Calculated properties

AgKSe in P4/nmm / r2SCAN+rVV10 / formation energy from the elements -0.80 eV/atom
Ga₂SiTe in P3̄m1 / r2SCAN+rVV10 / formation energy from the elements -0.11 eV/atom
TlCsO₂ in P6₃/mmc / vdW-DF-cx / formation energy from the elements -1.06 eV/atom
Pt₄Mg₃Li in P4/mmm / r²SCAN / formation energy from the elements -0.83 eV/atom
Al₈In₃CrSb₁₂ in P1 / r2SCAN+rVV10 / formation energy from the elements -0.16 eV/atom
tetragonal SnBaF₄ / HSE06+D3 / formation energy from the elements -3.24 eV/atom
Ta₂Zr₄C₅ in P3̄m1 / r²SCAN / formation energy from the elements -0.84 eV/atom
ZrAsTe in Immm / r²SCAN / formation energy from the elements -1.02 eV/atom
Hf₁₆CuBa₁₅O₄₈ in I4mm / r2SCAN0 / formation energy from the elements -3.62 eV/atom
ThAsSe in P4/nmm / r²SCAN / formation energy from the elements -1.64 eV/atom
Zr₇MgSrO₁₆ in P1 / r2SCAN0 / formation energy from the elements -3.66 eV/atom
GaZn₂NaSe₄ in I4̄ / r2SCAN+rVV10 / formation energy from the elements -0.84 eV/atom
scheelite-type WBaO₄ in I4₁/a / HSE / formation energy from the elements -2.69 eV/atom; vs expt.: formation enthalpy -407.7 kcal/mol (298 K)
Cs2NaGaP2 in Ibam / r²SCAN / formation energy from the elements -0.60 eV/atom
La3ScO6 in R-3 / r²SCAN / formation energy from the elements -3.71 eV/atom
PdAg₃F₆ in P2₁/c / r²SCAN / formation energy from the elements -1.32 eV/atom
ZrNdSb in I4/mmm / GGA-PBEsol / formation energy from the elements -0.87 eV/atom
Ta2Ir3B5 in C2/m / r²SCAN / formation energy from the elements -0.32 eV/atom
Cu12PdO4(PO4)3 in Cm / r²SCAN / formation energy from the elements -1.05 eV/atom
Sc8Sb4S3 in C2/m / r²SCAN / formation energy from the elements -1.29 eV/atom
Cu₂Rh in P3̄m1 / vdW-DF-cx / formation energy from the elements 0.04 eV/atom
CoFe₃B₄ in Pm / r²SCAN / formation energy from the elements -0.24 eV/atom
Cu₃Y₇Te₁₂ in P1 / r2SCAN+rVV10 / formation energy from the elements -1.34 eV/atom
TaCo2B2 in C2/m / r²SCAN / formation energy from the elements -0.36 eV/atom